Calculations on a Fe_Si center in 3C-SiC (No. 216) (3C polytype, charge +2, spin 1, about Td symmetry, nucleus: Fe with 4 C at 1.91 Å, part of the defect and with the most spin) with DD-PBE0 on HSE06 geometries (remark: may be spin-contaminated) yield a spin density integrated over the atom's Voronoi cell of 2.450 electrons. With DD-PBE0 on HSE06 geometries, we obtain for Ba on Hf's site next to W on Hf's site in monoclinic HfO2 (P21/c) (charge +1, spin 1/2, about C1 symmetry, nucleus: Hf with 7 O at 2.00 to 2.79 Å, 2.79 Å from the atom with the most spin) (remark: a lower, rearranged state exists) a spin density integrated over the atom's Voronoi cell of -0.009 electrons.